Crystal  Symmetry  Case  Theory  Calculated bandgap [eV]
double perovskite MgLa2TiO6  -  +2.25% shear, axes [010] and [100]  LDA  3.2
ScGe2SbTe5  P3m1  -  LDA (VWN)  0.4